gaseous WOCl4(NHMe2) (name: tetrachloro(dimethylamine)oxotungsten) was studied in ωB97X-D3(BJ), where its minimum bond angle θ(Cl–W–N) equals 79 °, its widest Cl–W–N angle equals 85 °, its minimum bond angle θ(Cl–W–O) equals 98 °, its widest Cl–W–O angle equals 99 ° and its bond angle ∠(N–W–O) equals 175 °.